Computed values

Crystal & Symmetry & Case & Method & Remark & Result \\
\hline
amorphous oxide of Ga and Zn in the atomic ratio 5:1 & - & O atom (bonded to 2 Ga and 1 Zn; 3.07 Å from the defect) at interstitial H (charge -1; as a hydroxyl; nearest metals Ga at 2.4 Å, Ga at 2.5 Å, Ga at 2.5 Å, Ga at 2.7 Å and Ga at 2.9 Å) & HSE06 on r²SCAN geometries & such values missed their lab check; a learned potential made the glass; metals trap two of the electrons; includes a lasting rearrangement of the glass & ¹⁷O C_Q 5.33 MHz \\
wurtzite AlN & - & Mg-H pair (Mg$_{\mathrm{Al}}$–H$_{\mathrm{i}}$), M$_{tot}$ = 0 μ_B at q = 0, M$_{tot}$ = 1 μ_B at q = -1, metastable state at q = -1 & r2SCAN meta-GGA & one charge is never the lowest (negative U) & configuration coordinate displacement ΔQ for the 0/-1 transition 1.67 amu^½ Å; maximum ionic displacement between the 0 and -1 charge states 0.80 Å \\
surface reaction CNH_ads → CN_ads + H_ads on Ti$_{5}$Si$_{3}$(0001), Si/Ti termination & - & - & rev-vdW-DF2 & the program warned about an electronic state & stretched N-H bond length in the TS geometry (bond breaking) 1.22 Å; magnitude of the TS imaginary frequency with the slab atoms held fixed 796 cm⁻¹; q$_{Bader}$(ads) at the TS -2.24 e \\
cubic NaCl & Fm$\bar{3}$m & [110] tensile deformation with full transverse and shear relaxation & GGA-PBEsol & past the first instability in r2SCAN & Cauchy stress at 22.5% tensile strain 4.90 GPa; Cauchy stress at 25% tensile strain 5.08 GPa; Cauchy stress at 27.5% tensile strain 5.18 GPa; Cauchy stress at 30% tensile strain 5.23 GPa; Cauchy stress at 32.5% tensile strain 5.23 GPa; Cauchy stress at 35% tensile strain 5.18 GPa \\
an O vacancy near the interface of monoclinic ZrO2(001) on amorphous SiO2 & - & 1.9 Å into the amorphous SiO2 from interface 2, at a site bonded to 2 Si & HSE06 hybrid DFT & one site in one model; a metastable level; this method missed its lab check & vertical charge-transition level from +1 to 0, measured from the m-ZrO$_{2}$ valence-band maximum 3.20 eV; lattice relaxation energy following the vertical +1 → 0 transition 2.04 eV; configuration coordinate displacement ΔQ for the +1/0 transition 2.6 amu^½ Å \\
aqueous-phase Si–Cl bond breaking induced by the HF$_{2}$⁻ ion in Si(SiH$_{3}$)$_{3}$–Cl (model cluster for halogen-etched silicon) & - & no additional explicit H2O molecules, 1 mol/L etchant, associative route & LC-ωPBE-D3(BJ)/SMD//B3LYP-D4 & this method missed its lab check; with so few waters the separated reactants lie too high, so the etchant seems too reactive & free energy of the pre-reaction complex with respect to the isolated reactants at 25 °C 30.6 kJ mol⁻¹; relative Gibbs energy of the intermediate adduct (25 °C, separated reactants taken as zero) -4.6 kJ mol⁻¹; Gibbs free energy change from the separated reactants to the product complex at 25 °C -20.1 kJ mol⁻¹ \\
bilayer of H-WSTe (S-W-Te from the bottom) on H-WSTe (Te-W-S from the bottom) with its upper layer shifted 5/12 of the cell's long diagonal from AbA AbA stacking & - & sites lettered from the bottom, anions in capitals, AbA BcB is at 1/3 & r²SCAN+rVV10 & not checked against measurements & energy relative to AbA BcB stacking 9.87 meV per unit cell; interlayer distance between facing atomic planes 3.089 Å; ΔV (top vacuum − bottom vacuum) -49.9 mV \\
shorted MIM structure with nitrogen-terminated TiN(111) plates and a (100)-oriented P42/nmc ZrO$_{2}$ dielectric & - & 8 cation planes thick, clamped to the polar phase's lattice, pseudocubic indices, fourfold axis in the plane along the polar phase's long axis, rock-salt TiN strained to fit the film, abrupt single-domain model, at the narrower of its two interfaces & r²SCAN+rVV10 & not checked against measurements; an electrode reconstructed; the film reconstructed here & interfacial O–Ti contact density (O in the film, Ti in the electrode) 6.3 per nm²; d$_{min}$(O_film–Ti_electrode) 1.88 Å; average O(film)–Ti(electrode) contact distance 1.97 Å; interfacial Zr–N contact density (Zr in the film, N in the electrode) 7.5 per nm²; d$_{min}$(Zr_film–N_electrode) 2.07 Å; average Zr(film)–N(electrode) contact distance 2.32 Å \\